Simulation summary

[DFT (r2SCAN)] hexagonal CaPdO3 [P63/mmc], P = 4 GPa: theoretical band gap E_g = 1.55 eV
[PET-MAD-S 1.6 (machine-learned potential)] tetragonal Y2HfIr3 [P4/mmm] (remark: without LO-TO splitting): top zone-centre optical mode = 205 cm⁻¹
[WC] monoclinic HgAlInS2Te2 [C2]: theoretical direct gap E_g,dir = 0.748 eV
[EAM (force field)] tetragonal PdCu2Al [P4/mmm] (remark: doubtful: it relaxed to a cell whose proportions differ from the given one's by over 8%): Hill shear modulus = 31.46 GPa, Hill-averaged Young's modulus = 86.49 GPa, elastic constant C11 = 146.8 GPa, elastic constant C12 = 96.83 GPa, elastic constant C13 = 107.2 GPa, elastic constant C33 = 122.3 GPa